Compound	Space group	Case	Method	Calculated energy band gap [eV]
Sc3As2	Pnma	(010) surface, 5.8 Å film	HSE06	0.00